Simulation summary

crystal, symmetry, functional, a-axis length [Å], unit-cell edge length b [Å], cell parameter along the c axis [Å]
Ca2CuZn4Si3, "C222, orthorhombic", r2SCAN, 5.718, 5.755, 10.61